Task: estimate the HSE06 hybrid DFT result for MnSb2F12 (P-1).
Answer: calculated bandgap energy 4.31 eV

Task: estimate the G0W0 with spin-orbit coupling result for K2NaInSb2 (Cmce).
Answer: calculated bandgap energy 1.36 eV

Q: What does r2SCAN meta-GGA give for ordered Ta0.5Nb1.5Ni (Fmm2)?
A: The calculated bandgap energy is 0.00 eV.

Task: estimate the HSE06 hybrid DFT result for olivine-type Mg2SiS4 (Pnma).
Answer: calculated bandgap energy 4.03 eV

Q: What does r2SCAN meta-GGA give for Ni7As (Fm-3m)?
A: The calculated bandgap energy is 0.00 eV.

Task: estimate the r2SCAN meta-GGA result for MoO3 (R3m).
Answer: calculated bandgap energy 2.45 eV
Experiment gives MoO3 (Pnma) a band gap of 2.9 eV (crystalline).

Q: What does HSE06 hybrid DFT give for AgRhS2 (P21/m)?
A: The calculated bandgap energy is 1.64 eV.

Q: What does HSE06 hybrid DFT give for In2Se2S (I41md)?
A: The calculated bandgap energy is 2.33 eV.

Q: What does r²SCAN+U give for double perovskite Ca2CoTeO6?
A: The calculated bandgap energy is 2.78 eV.

Task: estimate the HSE06 hybrid DFT result for NaYBeF6 (P21/m).
Answer: calculated bandgap energy 9.22 eV

Q: What does HSE06 hybrid DFT give for Ba3Ga3NbSi2O14 (P321)?
A: The calculated bandgap energy is 5.21 eV.

Q: What does HSE06 hybrid DFT give for inverse trirutile Cr2WO6?
A: The calculated bandgap energy is 2.89 eV.